Calculated properties

We ran DFT (PBE) on a (0001)-oriented chi-WCo$_3$ surface (8.2-Å-thick slab) and found that its average DOS within approximately ±0.2 eV of the Fermi level is 0.942 states/eV per atom, its spin polarization near E$_F$ is -48.81 % and its highest spin magnetic moment among all atomic sites is 0.675 Bohr magnetons.

We ran r2SCAN meta-GGA on a (010)-oriented marcasite-type nickel diantimonide surface (15.9-Å-thick slab) and found that its average DOS within approximately ±0.2 eV of the Fermi level is 0.461 states/eV per atom.